Simulation summary

Task: estimate the rev-vdW-DF2 result for the band of the O-H stretch of hydrogen-bonded OH bonded to two Hf (the lower in wavenumber of 2 such; one mode per cell) at the reacting site after the step O-H* + MoF6 → O-MoF5* + HF on hydroxylated monoclinic HfO2(-111) slab carrying 2.3 bridging and 2.3 terminal OH groups per square nanometer (A_cell = 1.3 nm²) (remark: such values missed their lab check in r2SCAN+rVV10; other bonds also changed, which the equation doesn't show; the product may have lower forms).
Answer: band position (harmonic approximation) 3005 1/cm

Q: What does PBEsol give for the band of the O-C stretch of CH3 bonded to O (the 2nd highest in wavenumber of 3 such; one mode per cell) at the reacting site before the step O-Hf(OMe)3* → O-HfH(OMe)2* + H2C=O (earlier: Hf(OMe)4 monomer binds at O-H and loses OMe as MeOH) on α-cristobalite SiO2(101) with 4.9 single silanols per nm² (1.6 nm² cell) (remark: such values missed their lab check in r2SCAN+rVV10)?
A: The band position (harmonic approximation) is 1104 1/cm.

Task: estimate the PBEsol result for the band of the Mo-C stretch of C bonded to three Mo, O and W (the lower in wavenumber of 2 such; one mode per cell) at the reacting site after the step W(CO)6 → W(CO)5* + CO* on clean Mo(110) (A_cell = 1.1 nm²) (remark: such values missed their lab check in r2SCAN+rVV10; the product may have lower forms).
Answer: band position (harmonic approximation) 352 1/cm

Task: estimate the rev-vdW-DF2 result for the band of the symmetric N-H stretch of weakly hydrogen-bonded NH2 bonded to Si (one mode per cell) at the reacting site after the step Ru(chd)(CO)3 → Ru(chd)(CO)2* + CO (chd = 1,3-cyclohexadiene) on β-Si3N4(0001) with 6.0 NH2 and 6.0 NH per nm² (1.5 nm² cell) (remark: such values missed their lab check in r2SCAN+rVV10; the product may have lower forms).
Answer: band position (harmonic approximation) 3416 1/cm